{"formula": "initially bare (111) surface of Cu2O after replacing 7.3 O per nm² with 2 Cl each", "case": "1.24 nm^2 surface supercell", "xc": "r2SCAN+rVV10", "remark": "a rebuilt layer, which a real surface needn't reach; from a provisional projection", "⟨ICOHP⟩ of Cl–Cu bonds, added Cl bound to 3 Cu [eV]": -1.74, "average Cl–Cu ICOBI of added Cl atoms coordinated to 3 Cu": 0.25}